Computed values

crystal, symmetry, system, functional, result, lab value
Mg2Zn3Te5, I-4m2, -, HSE06, a 4.423 Å; unit cell dimension c 31.56 Å; theoretical density 4.747 g/cm3; mean nearest-neighbour distance 2.697 Å; min. internuclear distance 2.676 Å, -
monoclinic In2Ga4Te3Se3, "Cm, monoclinic", "2D slab, 1 layer thick", rev-vdW-DF2, heat of formation -0.33 eV/atom, -
orthorhombic ZrTiN, "Pmn21, orthorhombic", -, r2SCAN, a 3.172 Å; b-axis length 5.198 Å; unit cell dimension c 5.184 Å, -
tetragonal TiNbNi2Si4, "P4mm, tetragonal", -, OFR2, density of electronic states g(E) within roughly 0.4 eV on either side of the Fermi level 0.644 states/eV per atom, -
hexagonal IrAl3, "P63/mmc, hexagonal", "Hg at the Al position (3-fold site), 1.85% Hg doping", r2SCAN, density of electronic states g(E) within roughly 0.4 eV on either side of the Fermi level 0.177 states/eV per atom, -
BiAlO3, -, "(001) surface slab, roughly 10 angstroms thick, using the ordered phase's crystallographic axes", PBEsol, a 5.063 Å; b-axis length 5.325 Å; mean nearest-neighbour distance 1.847 Å; thickness between the outermost atoms 7.996 Å, -
hexagonal magnesium oxide(11-20) slab, "P63mc, hexagonal", film thickness 8.1 Å, PBEsol, E_surf 1.44 J/m^2, MgO (Fm-3m): mean surface energy 1 J/m² (298 K)
triclinic V4O2H7F, "P1, triclinic", -, HISS, maximum atom-resolved spin moment 1.540 μB, -